Simulation summary

When ZnBi2 (P-3m1) is calculated with vdW-DF2, the bulk modulus B is 21 GPa.
We ran HISS on TaRuFeTl (F-43m) and found that its bulk modulus B is 233 GPa.
We ran DFT (PBEsol) on Mg₄CdZnS₆ (P2/m) and found that its bulk modulus B is 82 GPa.
When ZrMnPt₂ (P4/mmm) is calculated with DFT (PBEsol), the bulk modulus B is 209 GPa.